{"compound": "Sr5Ga5Bi", "space_group": "P-6m2", "system": "neutral Sr vacancy (14-fold site), 33-atom cell", "method": "r2SCAN", "density of electronic states g(E) within roughly 0.4 eV on either side of the Fermi level [states/eV per atom]": 0.257}